With r2SCAN, we obtain for Ni2Pd9Zn (space group P4/mmm, no. 123) a DOS spin polarization at EF of -45 %.
With r²SCAN+U, we obtain for Bi2Co2O7 (space group Fd-3m, no. 227) a DOS spin polarization at EF of 95 %.